Calculations on tetragonal AgMgSn (space group I4mm) with DFT (r2SCAN) yield a directionally averaged bare plasma frequency of 8.276 eV, a Drude plasma frequency for light polarized in the basal plane of 8.585 eV, a c-axis Drude plasma frequency of 7.621 eV, a ρ × λ (directional average) of 9.534 10⁻¹⁶ Ω m², a basal-plane resistivity scaling figure of merit (ρ_0λ) of 9.069 10⁻¹⁶ Ω m² and a ρλ figure of merit for c-axis transport of 10.62 10⁻¹⁶ Ω m².
With DFT (r2SCAN), we obtain for rhombohedral Ca₂Mg₃Au (space group R3̄m) a directionally averaged bare plasma frequency of 5.481 eV, a Drude plasma frequency for light polarized in the basal plane of 5.446 eV, a c-axis Drude plasma frequency of 5.550 eV, a ρ × λ (directional average) of 12.73 10⁻¹⁶ Ω m², a basal-plane resistivity scaling figure of merit (ρ_0λ) of 12.51 10⁻¹⁶ Ω m² and a ρλ figure of merit for c-axis transport of 13.19 10⁻¹⁶ Ω m².
Calculations on cubic InCuSb (space group F4̄3m) (keeping the AgCuSb lattice) with DFT (PBEsol) yield a directionally averaged bare plasma frequency of 7.969 eV and a ρ × λ (directional average) of 9.294 10⁻¹⁶ Ω m².
With GAM, we obtain for tetragonal WPt₂ (space group I4/mmm) a directionally averaged bare plasma frequency of 2.223 eV, a Drude plasma frequency for light polarized in the basal plane of 2.363 eV, a c-axis Drude plasma frequency of 1.911 eV, a ρ × λ (directional average) of 30.98 10⁻¹⁶ Ω m², a basal-plane resistivity scaling figure of merit (ρ_0λ) of 29.39 10⁻¹⁶ Ω m² and a ρλ figure of merit for c-axis transport of 34.72 10⁻¹⁶ Ω m².
With DFT (PBEsol), we obtain for tetragonal ScZrTe (space group P4/nmm) a directionally averaged bare plasma frequency of 3.705 eV, a Drude plasma frequency for light polarized in the basal plane of 4.221 eV, a c-axis Drude plasma frequency of 2.354 eV, a ρ × λ (directional average) of 16.36 10⁻¹⁶ Ω m², a basal-plane resistivity scaling figure of merit (ρ_0λ) of 13.69 10⁻¹⁶ Ω m² and a ρλ figure of merit for c-axis transport of 26.81 10⁻¹⁶ Ω m².
Calculations on tetragonal LaTiGaGe₂ (space group I4̄m2) with DFT (r2SCAN) yield a directionally averaged bare plasma frequency of 1.974 eV, a Drude plasma frequency for light polarized in the basal plane of 1.965 eV, a c-axis Drude plasma frequency of 1.992 eV, a ρ × λ (directional average) of 33.92 10⁻¹⁶ Ω m², a basal-plane resistivity scaling figure of merit (ρ_0λ) of 33.53 10⁻¹⁶ Ω m² and a ρλ figure of merit for c-axis transport of 34.73 10⁻¹⁶ Ω m².
Calculations on tetragonal MgScRh (space group I4mm) with r2SCAN+rVV10 yield a directionally averaged bare plasma frequency of 1.655 eV, a Drude plasma frequency for light polarized in the basal plane of 1.418 eV, a ρ × λ (directional average) of 68.96 10⁻¹⁶ Ω m² and a basal-plane resistivity scaling figure of merit (ρ_0λ) of 93.08 10⁻¹⁶ Ω m².
Calculations on TaNiRhZn (space group I-4m2) with DFT (PBEsol) (remark: doubtful) yield a directionally averaged bare plasma frequency of 1.590 eV, a Drude plasma frequency for light polarized in the basal plane of 1.772 eV, a ρ × λ (directional average) of 65.38 10⁻¹⁶ Ω m² and a basal-plane resistivity scaling figure of merit (ρ_0λ) of 58.25 10⁻¹⁶ Ω m².
Calculations on tetragonal ZnLaSn (space group I4/mmm) (keeping the MgLaSn lattice) with DFT (r2SCAN) yield a directionally averaged bare plasma frequency of 2.914 eV, a Drude plasma frequency for light polarized in the basal plane of 3.206 eV, a c-axis Drude plasma frequency of 2.217 eV, a ρ × λ (directional average) of 27.77 10⁻¹⁶ Ω m², a basal-plane resistivity scaling figure of merit (ρ_0λ) of 24.84 10⁻¹⁶ Ω m² and a ρλ figure of merit for c-axis transport of 36.32 10⁻¹⁶ Ω m².
With DFT (r2SCAN), we obtain for orthorhombic CdLaY (space group Cmcm) (remark: doubtful) a directionally averaged bare plasma frequency of 2.475 eV and a ρ × λ (directional average) of 27.69 10⁻¹⁶ Ω m².
Calculations on cubic Y₃InO (space group Pm3̄m) with DFT (PBEsol) yield a directionally averaged bare plasma frequency of 3.914 eV, a ρ × λ (directional average) of 15.55 10⁻¹⁶ Ω m², a Poisson's ratio from the Hill-averaged bulk and shear moduli of 0.254, an isotropic aggregate V_P of 5.054 km s⁻¹, a v_t (polycrystal) of 2.904 km s⁻¹ and a Debye temperature Θ_D from the average sound velocity of 347.9 K.
Calculations on Y2RuZn2 (space group I4/mmm) with DFT (r2SCAN) yield a directionally averaged bare plasma frequency of 4.614 eV, a Drude plasma frequency for light polarized in the basal plane of 4.032 eV, a c-axis Drude plasma frequency of 5.601 eV, a ρ × λ (directional average) of 17.03 10⁻¹⁶ Ω m², a basal-plane resistivity scaling figure of merit (ρ_0λ) of 24.34 10⁻¹⁶ Ω m² and a ρλ figure of merit for c-axis transport of 10.64 10⁻¹⁶ Ω m².
Calculations on hexagonal MgGa₅ (space group P6̄2m) with DFT (PBEsol) yield a directionally averaged bare plasma frequency of 9.723 eV, a Drude plasma frequency for light polarized in the basal plane of 9.250 eV, a c-axis Drude plasma frequency of 10.60 eV, a ρ × λ (directional average) of 6.954 10⁻¹⁶ Ω m², a basal-plane resistivity scaling figure of merit (ρ_0λ) of 7.679 10⁻¹⁶ Ω m² and a ρλ figure of merit for c-axis transport of 5.850 10⁻¹⁶ Ω m².
Calculations on BaNa2La (space group P4/mmm) with DFT (r2SCAN) yield a directionally averaged bare plasma frequency of 2.876 eV, a Drude plasma frequency for light polarized in the basal plane of 3.120 eV, a c-axis Drude plasma frequency of 2.310 eV, a ρ × λ (directional average) of 20.32 10⁻¹⁶ Ω m², a basal-plane resistivity scaling figure of merit (ρ_0λ) of 17.73 10⁻¹⁶ Ω m² and a ρλ figure of merit for c-axis transport of 28.73 10⁻¹⁶ Ω m².
Calculations on tetragonal Ti₂Ru (space group I4/mmm) with DFT (r2SCAN) (remark: doubtful) yield a directionally averaged bare plasma frequency of 4.529 eV.
Calculations on cubic CaAgAl₄ (space group F4̄3m) with DFT (PBEsol) yield a directionally averaged bare plasma frequency of 5.936 eV and a ρ × λ (directional average) of 9.442 10⁻¹⁶ Ω m².
Calculations on MoRhCu4 (space group F-43m) with DFT (PBEsol) yield a directionally averaged bare plasma frequency of 3.702 eV, a ρ × λ (directional average) of 10.88 10⁻¹⁶ Ω m², a Poisson's ratio from the Hill-averaged bulk and shear moduli of 0.318, an isotropic aggregate V_P of 5.770 km s⁻¹, a v_t (polycrystal) of 2.979 km s⁻¹ and a Debye temperature Θ_D from the average sound velocity of 431.6 K.
Calculations on TiTa3Si2 (space group Fmm2) with DFT (r2SCAN) (remark: doubtful) yield a directionally averaged bare plasma frequency of 3.776 eV.
With DFT (r2SCAN), we obtain for rhombohedral ordered GaTe₀.₅Se₀.₅ (space group R3̄m) (applied [112̄0]–[11̄00] shear of +4.5%) (remark: doubtful: the differences between the cells may be largely numerical noise or rounding) a directionally averaged bare plasma frequency of 7.186 eV and a ρ × λ (directional average) of 10.40 10⁻¹⁶ Ω m².
Calculations on orthorhombic Ti₂VAlN₂ (space group Imm2) with DFT (r2SCAN) yield a directionally averaged bare plasma frequency of 2.965 eV and a ρ × λ (directional average) of 15.66 10⁻¹⁶ Ω m².
With DFT (r2SCAN), we obtain for CuAl5 (space group P4/mmm) a directionally averaged bare plasma frequency of 9.940 eV, a Drude plasma frequency for light polarized in the basal plane of 10.35 eV, a c-axis Drude plasma frequency of 9.074 eV, a ρ × λ (directional average) of 6.574 10⁻¹⁶ Ω m², a basal-plane resistivity scaling figure of merit (ρ_0λ) of 6.215 10⁻¹⁶ Ω m² and a ρλ figure of merit for c-axis transport of 7.432 10⁻¹⁶ Ω m².
With DFT (PBEsol), we obtain for Zr3TiN (space group Pm-3m) a directionally averaged bare plasma frequency of 4.252 eV, a ρ × λ (directional average) of 9.693 10⁻¹⁶ Ω m², a Poisson's ratio from the Hill-averaged bulk and shear moduli of 0.266, an isotropic aggregate V_P of 6.419 km s⁻¹, a v_t (polycrystal) of 3.626 km s⁻¹ and a Debye temperature Θ_D from the average sound velocity of 461.4 K.
With DFT (PBEsol), we obtain for cubic ScPdAg₄ (space group F4̄3m) a directionally averaged bare plasma frequency of 4.646 eV, a ρ × λ (directional average) of 11.73 10⁻¹⁶ Ω m², a Poisson's ratio from the Hill-averaged bulk and shear moduli of 0.361, an isotropic aggregate V_P of 4.283 km s⁻¹, a v_t (polycrystal) of 1.997 km s⁻¹ and a Debye temperature Θ_D from the average sound velocity of 257.7 K.
Calculations on SrAl2SnSi (space group I4mm) with DFT (PBEsol) yield a directionally averaged bare plasma frequency of 4.555 eV, a Drude plasma frequency for light polarized in the basal plane of 4.528 eV, a c-axis Drude plasma frequency of 4.608 eV, a ρ × λ (directional average) of 21.23 10⁻¹⁶ Ω m², a basal-plane resistivity scaling figure of merit (ρ_0λ) of 21.14 10⁻¹⁶ Ω m² and a ρλ figure of merit for c-axis transport of 21.40 10⁻¹⁶ Ω m².